DFT results

With r2SCAN, we obtain for rhombohedral GaIn<sub>6</sub>P<sub>7</sub> (R3m) an electron effective mass of 0.11 m_e.
With PBE, we obtain for monoclinic Sn<sub>2</sub>O<sub>3</sub> (P2<sub>1</sub>/c) an electron effective mass of 0.97 m_e.
Calculations on Mg2PBr (R3m) with GLLB-SC yield an electron effective mass of 0.29 m_e.
Calculations on tetragonal SnSi<sub>2</sub>C<sub>3</sub> (I-4m2) with SCAN yield an electron effective mass of 0.29 m_e.